DFT results

With PBE+D3(BJ), we obtain for a sheet of WSSe (two layers, parallel, S over a hollow) (remark: doubtful) an electron affinity of 3.28 eV.

Calculations on a sheet of Zn2PI with PBE+D3(BJ) (remark: doubtful) yield an electron affinity of 3.25 eV.

With r²SCAN+D3(BJ), we obtain for a 2D sheet of Bi$_2$Te$_3$ (parallel bilayer, Te-on-Te stacking) an electron affinity of 4.21 eV.

Calculations on a 2D sheet of SnSe$_2$ (bilayer, one layer rotated by 180°, Se directly above Se) with HSE06@PBE yield an electron affinity of 5.17 eV.

With HSE06@PBE, we obtain for a 2D sheet of CdCl$_2$ (parallel bilayer, Cl-on-Cl stacking) an electron affinity of 3.76 eV.

Calculations on a sheet of SnSSe (two layers, parallel, S over Se) with PBE+D3(BJ) (remark: doubtful) yield an electron affinity of 5.04 eV.

With HSE06@PBE, we obtain for a 2D sheet of ordered In$_{0.5}$Ga$_{0.5}$Te (bilayer, 0° twist, Te at the hollow site) (remark: doubtful) an electron affinity of 3.71 eV.

Calculations on a 2D sheet of WS$_2$ (double layer, interlayer rotation 180°, S at the W top site) with DFT (LDA) yield an electron affinity of 4.17 eV.

Calculations on a sheet of MoSe2 (two layers, turned 180°, Se over Mo) with DFT (LDA) yield an electron affinity of 4.21 eV.

With HSE06@PBE, we obtain for a 2D sheet of PbCl$_2$ an electron affinity of 3.99 eV.

Calculations on a 2D sheet of Sb$_2$Se$_2$Te (double layer, interlayer rotation 180°, Se at the Sb top site) with DFT (r2SCAN) (remark: doubtful) yield an electron affinity of 4.10 eV.

Calculations on a 2D sheet of GaSe with hybrid DFT (HSE06) yield an electron affinity of 3.39 eV.

Calculations on a sheet of MoTe2 (two layers, turned 180°, Te over a hollow) with DFT (LDA) yield an electron affinity of 4.05 eV.

Calculations on a 2D sheet of ordered In$_{0.5}$Ga$_{0.5}$Se (double layer, 180° relative rotation, Se facing a hollow of the other layer) with PBEsol+D3(BJ) (remark: doubtful) yield an electron affinity of 4.28 eV.

With PBEsol+D3(BJ), we obtain for a sheet of BiSbSe2Te an electron affinity of 4.59 eV.

With DFT (LDA), we obtain for a sheet of Bi2Se2Te an electron affinity of 5.05 eV.

Calculations on a sheet of InSe with HSEsol yield an electron affinity of 4.19 eV.

Calculations on a 2D sheet of WO$_2$ (bilayer, 0° twist, O at the hollow site) with rev-vdW-DF2 yield an electron affinity of 5.28 eV.

Calculations on a 2D sheet of SnBiSbTe$_4$ (bilayer, one layer rotated by 180°, Te directly above Te) with HSEsol (remark: doubtful) yield an electron affinity of 4.61 eV.

Calculations on a 2D sheet of MoS$_2$ with r²SCAN+rVV10 yield an electron affinity of 4.23 eV.

With HSE06@PBE, we obtain for a 2D sheet of Tl$_2$O (bilayer, one layer rotated by 180°, Tl directly above Tl) an electron affinity of 3.99 eV.

Calculations on a 2D sheet of SnZnSe$_2$ (bilayer, one layer rotated by 180°, Se directly above Se) with HSE03 (remark: doubtful) yield an electron affinity of 5.63 eV.

With PBE+D3(BJ), we obtain for a 2D sheet of Sb$_2$SeTe$_2$ (bilayer, parallel stacking, Te over Sb) (remark: doubtful) an electron affinity of 4.90 eV.

With HSE03, we obtain for a 2D sheet of PbI$_2$ an electron affinity of 3.62 eV.

Calculations on a 2D sheet of PtSSe (double layer, interlayer rotation 180°, Se at the S top site) with hybrid DFT (HSE06) (remark: doubtful) yield an electron affinity of 5.26 eV.

Calculations on a 2D sheet of WTe$_2$ (parallel bilayer, Te-on-Te stacking) with DFT (PBEsol) yield an electron affinity of 3.65 eV.

Calculations on a 2D sheet of PtO$_2$ (bilayer, one layer rotated by 180°, O directly above O) with rSCAN yield an electron affinity of 5.56 eV.

Calculations on a sheet of MoSSe with DFT (LDA) (remark: doubtful) yield an electron affinity of 3.86 eV.

With BLYP+D3(BJ), we obtain for a sheet of In2SeS (two layers, turned 180°, S over Se) (remark: doubtful) an electron affinity of 4.30 eV.

With revPBE+D3(BJ), we obtain for a 2D sheet of ordered AlSe$_{0.5}$S$_{0.5}$ (bilayer, parallel stacking, Se over S) (remark: doubtful) an electron affinity of 4.07 eV.

Calculations on a sheet of WSTe (two layers, parallel, S over W) with DFT (r2SCAN) (remark: doubtful) yield an electron affinity of 3.08 eV.

With HSEsol, we obtain for a 2D sheet of SnS$_2$ an electron affinity of 5.05 eV.